{"compound": "vapor-phase SiF2 insertion into a bond of WF6 producing W(SiF3)F5", "method": "ωB97M-V//ωB97X-D3(BJ)", "remark": "this method missed its lab check on transition metals' reaction enthalpies", "reaction enthalpy ΔHr (298 K) [kJ/mol]": -93.8, "Gibbs free energy of reaction at 100 °C and 1 bar [kJ/mol]": -41.3, "Gibbs free energy of reaction at 200 °C and 1 bar [kJ/mol]": -25.9, "Gibbs free energy of reaction at 300 °C and 1 bar [kJ/mol]": -10.6, "Gibbs free energy of reaction at 400 °C and 1 bar [kJ/mol]": 4.7}
{"compound": "gas-phase ligand exchange between ScBr3 and BH3 to form ScHBr2 and BH2Br", "method": "r2SCAN-D4//ωB97X-D3(BJ)", "remark": "not checked against measurements", "reaction enthalpy ΔHr (298 K) [kJ/mol]": 137.1}
{"compound": "gas-phase reaction Al(CH3CH(CH2)CH3)2(acac) → AlH(CH3CH(CH2)CH3)(acac) + CH3C(CH2)CH3", "system": "acac: acetylacetonate", "method": "ωB97M(2)//PBE0-D3(BJ)", "remark": "the same calculation in ωB97M-V missed its lab check", "heat of reaction, ΔH, at 298 K [kJ/mol]": 106.9}
{"compound": "gas-phase reaction SiH2(CH3)2 → C2H6 + SiH2", "method": "RPBE//PBE0-D3(BJ)", "remark": "not checked against measurements", "heat of reaction, ΔH, at 298 K [kJ/mol]": 251.3}
{"compound": "gas-phase reaction SeH(iBu) → SeH2 + Me2C=CH2", "method": "PBE0-D3(BJ)", "remark": "not checked against measurements", "ΔrH(298 K) [kJ/mol]": 76.3, "reaction entropy at a temperature of 298 K and a pressure of 1 bar [J/(mol K)]": 147}
{"compound": "gas-phase silylation reaction MoO2Cl2 + Si2Cl6 → MoO2(SiCl3)Cl + SiCl4", "method": "r2SCAN-D4//ωB97X-D3(BJ)", "remark": "not checked against measurements; a species has a lower, rearranged form", "reaction enthalpy ΔHr (298 K) [kJ/mol]": 36.7}
{"compound": "the gas-phase reaction SiMe2(OMe)2 + NH3 → SiMe2(NH2)(OMe) + MeOH", "method": "ωB97M(2)//PBE0-D3(BJ)", "remark": "not checked against measurements", "ΔrH(298 K) [kJ/mol]": 51.3}
{"compound": "gas-phase reaction RhF3 + H2 → RhHF2 + HF", "method": "ωB97M(2)//PBE0-D3(BJ)", "remark": "not checked against measurements", "ΔrH(298 K) [kJ/mol]": -85.7}
{"compound": "MoO2Br2 + HCl → MoO2BrCl + HBr (gas-phase protonolysis)", "method": "CCSD(T)//ωB97X-D3(BJ)", "remark": "the same calculation in ωB97M-V missed its lab check on transition metals' reaction enthalpies", "reaction enthalpy ΔHr (298 K) [kJ/mol]": 7.7}
{"compound": "gas-phase reaction Ir(EtCp)(cod) → Ir(EtCp) + cod", "system": "cod: 1,5-cyclooctadiene", "method": "optB88-vdW//PBE0-D3(BJ)", "remark": "not checked against measurements", "heat of reaction, ΔH, at 298 K [kJ/mol]": 476.4}
{"compound": "gas-phase ligand exchange CoCp2 + AlH3 → CoHCp + AlH2Cp", "method": "PBE0-D3(BJ)//ωB97X-D3(BJ)", "remark": "not checked against measurements", "reaction enthalpy ΔHr (298 K) [kJ/mol]": 64.1}
{"compound": "gas-phase reaction Se(OEt)2 + H2O → Se(OH)(OEt) + EtOH", "method": "PBE0-D3(BJ)", "remark": "not checked against measurements", "ΔrH(298 K) [kJ/mol]": 14.1, "reaction entropy at a temperature of 298 K and a pressure of 1 bar [J/(mol K)]": 27}